{"formula": "ZrPd2Hg", "sg": "Fmmm", "xc": "LDA (VWN)", "electronic DOS in a window of about ±0.4 eV centered on the Fermi energy [states/eV per atom]": 0.746}